yttrium-doped wurtzite Al0.67Sc0.33N (8.33% of cation sites), (0001) film, +3% epitaxial strain, one Al28Sc16Y4N48 SQS supercell; PBEsol (remark: the same calculation in r2SCAN+rVV10 missed its lab check; functionals disagree widely); square of the thickness-mode electromechanical coupling factor kt: 49.0 %
Zn/Hf co-substituted wurtzite AlN with cation-site fractions of 8.33% Zn and 8.33% Hf, (0001) film, -2% epitaxial strain, one Al40Zn4Hf4N48 SQS supercell; PBEsol (remark: the same calculation in r2SCAN+rVV10 missed its lab check); square of the thickness-mode electromechanical coupling factor kt: 5.8 %
wurtzite ZnO with Cd on 25% of the cation sites, (0001) film at -2% biaxial strain, one quasi-random Zn36Cd12O48 cell; r2SCAN+rVV10 (remark: not checked against measurements); square of the thickness-mode electromechanical coupling factor kt: 6.6 %
Zn/Si co-substituted wurtzite AlN with cation-site fractions of 16.7% Zn and 16.7% Si, (0001) film, +2% epitaxial strain, one Al32Zn8Si8N48 SQS supercell; LDA (remark: the same calculation in r2SCAN+rVV10 missed its lab check); square of the thickness-mode electromechanical coupling factor kt: 8.8 %
AlN in the wurtzite structure with 12.5% Mg and 12.5% Hf cation substitution and with doped and dopant-free cation planes alternating along c, no applied stress or strain, modeled with an Al36Mg6Hf6N48 cell; r2SCAN (remark: the same calculation in r2SCAN+rVV10 missed its lab check); square of the thickness-mode electromechanical coupling factor kt: 9.8 %
B/Lu co-substituted wurtzite AlN with cation-site fractions of 4.17% B and 4.17% Lu, cell and ions relaxed to zero stress, single Al44B2Lu2N48 SQS cell; HSE06 (remark: the same calculation in r2SCAN+rVV10 missed its lab check); square of the thickness-mode electromechanical coupling factor kt: 7.2 %
Zn/Sn co-substituted wurtzite AlN with cation-site fractions of 25% Zn and 25% Sn, cell and ions relaxed to zero stress, single Al24Zn12Sn12N48 SQS cell; r2SCAN+rVV10 (remark: this method missed its lab check); square of the thickness-mode electromechanical coupling factor kt: 5.3 %
wurtzite Al0.75Sc0.25N with In on 12.5% of the cation sites, stress-free, one quasi-random Al30Sc12In6N48 cell; r2SCAN+rVV10 (remark: this method missed its lab check); square of the thickness-mode electromechanical coupling factor kt: 13.5 %